Simulation summary

formula & space group & system & functional & substitution energy [eV] \\
\hline
TaHfN$_2$ & #164 & zirconium at the hafnium position, 1 out of 9 & SOGGA & 0.00 \\